First-principles data

MgZn5S2Se2Te2 (#5) / MACE-MPA-0 (machine-learned potential) / mean atomic volume: 25.0 Å3/atom
Mg3La3Sc3Cd2In (#44) / r2SCAN / ρ_calc: 4.993 g/cm^3 / ⟨dNN⟩: 3.252 Å / cell parameter a: 5.326 Å / b lattice parameter: 15.98 Å / c: 7.534 Å / mean interatomic distance between indium and its 8 nearest neighbouring atoms: 3.270 Å